Computed values

compound & space group & theory & F_vib including zero-point energy at 50 K [meV/atom] & F_vib including zero-point energy at 100 K [meV/atom] & F_vib including zero-point energy at 200 K [meV/atom] & F_vib including zero-point energy at 298 K [meV/atom] & F_vib including zero-point energy at 600 K [meV/atom] & F_vib including zero-point energy at 1000 K [meV/atom] \\
\hline
B6O & Cmcm & r2SCAN meta-GGA & 139 & 139 & 138 & 135 & 103 & 16 \\
NiAs-type magnesium selenide & - & r2SCAN meta-GGA & 32 & 29 & 12 & -16 & -145 & -376 \\
monoclinic C₆H₄Cl₂MnN₂ & No. 14 & r²SCAN+rVV10 & 166 & 164 & 155 & 140 & 72 & -61 \\
LiFePO4 & Pnma & r²SCAN+U & 85 & 84 & 76 & 63 & -12 & -163 \\